Simulation summary

Task: estimate the rMS-RPBEl result for a gallium atom occupying a tin lattice site in HfSe8SnZr2 in P-3m1 (1-in-4 replacement) (remark: doubtful: it includes the strain energy of another functional's geometry).
Answer: substitution energy 0.75 eV